Simulation summary

crystal; symmetry; functional; result
Ga3RuSc2; P63/mmc, hexagonal; DFT-r2SCAN; "free-carrier plasma frequency 2.27 eV; Fermi velocity v_F (rms) 2.30 ×10⁵ m/s; figure of merit ρ_0λ 25.0 ×10⁻¹⁶ Ω m²; minimum plasma energy ħω_p 2.17 eV; maximum plasma energy ħω_p 2.32 eV; ρλ along the most favorable axis 23.3 ×10⁻¹⁶ Ω m²"
RhBa4O; Cmcm, orthorhombic; DFT-r2SCAN; "free-carrier plasma frequency 1.83 eV; Fermi velocity v_F (rms) 3.16 ×10⁵ m/s; figure of merit ρ_0λ 49.4 ×10⁻¹⁶ Ω m²; minimum plasma energy ħω_p 0.89 eV; maximum plasma energy ħω_p 2.29 eV; ρλ along the most favorable axis 31.0 ×10⁻¹⁶ Ω m²"
Ga4Pt4Sr3; I-43m, cubic; DFT-r2SCAN; "free-carrier plasma frequency 2.37 eV; Fermi velocity v_F (rms) 3.72 ×10⁵ m/s; figure of merit ρ_0λ 36.9 ×10⁻¹⁶ Ω m²"
CeEuCo4Si4; P4/mmm; DFT-r2SCAN; "free-carrier plasma frequency 3.29 eV; Fermi velocity v_F (rms) 3.21 ×10⁵ m/s; figure of merit ρ_0λ 16.5 ×10⁻¹⁶ Ω m²; minimum plasma energy ħω_p 2.95 eV; maximum plasma energy ħω_p 3.44 eV; ρλ along the most favorable axis 14.5 ×10⁻¹⁶ Ω m²"